DFT results

formula & symmetry & system & functional & result & measured \\
\hline
hexagonal Be$_2$ClLuN$_2$ & P$\bar{6}$m2 & - & DFT-PBE & formation energy per atom -1.00 eV/atom & - \\
B3 AlAs & - & -1.5% uniaxial deformation along [111] & GW (G0W0 from PBE) & calculated E$_{gap}$ 1.90 eV & unstrained AlAs (zincblende, F-43m): band gap 2.15 eV (298 K) \\